DFT results

| Compound | Space group | System | experimental value | Functional | Result |
|---|---|---|---|---|---|
| Ti₄MoCN₄ | I4/mmm | - | - | DFT (PBEsol) | crystal density 6.22 g cm⁻³; energy relative to competing phases 80 meV/atom; N(E$_F$) 0.39 per eV per atom |
| monoclinic Sr$_5$Ge$_2$N$_6$ | C2/c | - | - | r2SCAN meta-GGA | crystal density 4.88 g cm⁻³; energy relative to competing phases -24 meV/atom; cohesive energy 4.30 eV atom⁻¹ |
| orthorhombic Zr$_8$Ta$_3$SbO$_{26}$ | Pnc2 | - | - | r2SCAN meta-GGA | crystal density 7.32 g cm⁻³; energy relative to competing phases 1 meV/atom; cohesive energy 7.19 eV atom⁻¹ |
| Fe2Ge | P-62m | - | - | r2SCAN meta-GGA | crystal density 8.17 g cm⁻³; energy relative to competing phases 107 meV/atom; cohesive energy 4.36 eV atom⁻¹; N(E$_F$) 0.40 per eV per atom |
| Mg2OsH6 | Fm-3m | - | - | r2SCAN meta-GGA | crystal density 5.55 g cm⁻³; energy relative to competing phases -122 meV/atom; cohesive energy 3.24 eV atom⁻¹ |
| BaGe2Te5 | I-42d | - | - | r2SCAN+rVV10 | crystal density 5.14 g cm⁻³; energy relative to competing phases 70 meV/atom; cohesive energy 3.36 eV atom⁻¹ |
| rhombohedral Si$_2$B$_3$O$_7$N | R32 | - | - | r2SCAN meta-GGA | crystal density 2.41 g cm⁻³; cohesive energy 6.56 eV atom⁻¹ |
| LiHoMgWN4 | I-4 | - | - | r2SCAN meta-GGA | crystal density 6.62 g cm⁻³; energy relative to competing phases 76 meV/atom |
| tetragonal cupric telluride (CuTe) | P4/nmm | - | CuTe (Pmmn): cohesive energy = 578 kJ/mol (heats of formation); CuTe (orthorhombic, Pmmn): density = 7.09 g/cm³ (298 K) | r2SCAN+rVV10 | crystal density 7.00 g cm⁻³; energy relative to competing phases -2 meV/atom; cohesive energy 3.39 eV atom⁻¹; N(E$_F$) 0.51 per eV per atom |
| cubic Mg$_3$InO$_4$ | Pm$\bar{3}$m | - | - | r2SCAN meta-GGA | crystal density 4.69 g cm⁻³; energy relative to competing phases 349 meV/atom; cohesive energy 4.63 eV atom⁻¹; N(E$_F$) 0.10 per eV per atom |
| monoclinic NaSbSe$_2$ | C2/c | - | NaSbSe2 (β, NaCl type, high-temperature modification, Fm-3m): density = 4.73 g/cm³ (X-ray density) | r2SCAN+rVV10 | crystal density 4.76 g cm⁻³; energy relative to competing phases -55 meV/atom; cohesive energy 3.08 eV atom⁻¹ |
| orthorhombic Fr$_4$SF$_2$ | Cmmm | - | - | r2SCAN+rVV10 | crystal density 6.40 g cm⁻³; energy relative to competing phases 107 meV/atom |
| rhombohedral Zr$_8$Os | R$\bar{3}$ | ISPIN = 1 | - | r2SCAN meta-GGA | crystal density 7.71 g cm⁻³; cohesive energy 6.07 eV atom⁻¹; N(E$_F$) 1.247 per eV per atom |
| monoclinic CuRhSe$_4$ | P2$_1$/c | - | - | r2SCAN meta-GGA | crystal density 7.09 g cm⁻³; energy relative to competing phases 5 meV/atom; cohesive energy 3.58 eV atom⁻¹; N(E$_F$) 0.31 per eV per atom |
| rhombohedral LuCuO$_2$ | R$\bar{3}$m | - | - | r2SCAN+U | crystal density 7.74 g cm⁻³; energy relative to competing phases 24 meV/atom |
| rhombohedral Hf$_4$C$_3$N | R$\bar{3}$m | - | - | r2SCAN meta-GGA | crystal density 12.89 g cm⁻³; energy relative to competing phases 8 meV/atom; cohesive energy 7.98 eV atom⁻¹; N(E$_F$) 0.14 per eV per atom |
| monoclinic ZnAl$_3$GeN$_5$ | P2$_1$ | - | - | r2SCAN meta-GGA | crystal density 4.45 g cm⁻³; energy relative to competing phases 10 meV/atom; cohesive energy 5.11 eV atom⁻¹ |
| rhombohedral HoSc$_2$Fe$_9$ | R$\bar{3}$m | - | - | r2SCAN meta-GGA | crystal density 7.18 g cm⁻³; energy relative to competing phases 12 meV/atom; N(E$_F$) 0.60 per eV per atom |
| rhombohedral YZrN$_2$ | R$\bar{3}$m | - | - | r2SCAN meta-GGA | crystal density 6.57 g cm⁻³; cohesive energy 6.82 eV atom⁻¹; N(E$_F$) 0.233 per eV per atom |
| cubic Cs$_2$HgCdF$_6$ | Fm$\bar{3}$m | - | - | r2SCAN meta-GGA | crystal density 6.19 g cm⁻³; energy relative to competing phases 1 meV/atom; cohesive energy 3.28 eV atom⁻¹ |
| hexagonal Sn$_3$W$_2$O$_9$ | P6$_3$/m | - | - | r2SCAN meta-GGA | crystal density 5.24 g cm⁻³; cohesive energy 5.53 eV atom⁻¹ |
| tetragonal KIr$_2$As$_2$ | I4/mmm | - | - | r2SCAN meta-GGA | crystal density 8.80 g cm⁻³; energy relative to competing phases -93 meV/atom; cohesive energy 4.70 eV atom⁻¹; N(E$_F$) 0.25 per eV per atom |
| NiGeS | Pmn21 | - | - | r2SCAN+rVV10 | crystal density 6.03 g cm⁻³; energy relative to competing phases -72 meV/atom; cohesive energy 4.46 eV atom⁻¹; N(E$_F$) 0.14 per eV per atom |
| tetragonal barium dicarbide | I4/mmm | - | density = 3.895 g/cm³ (tetragonal, X-ray) | r2SCAN meta-GGA | crystal density 3.86 g cm⁻³; cohesive energy 5.84 eV atom⁻¹ |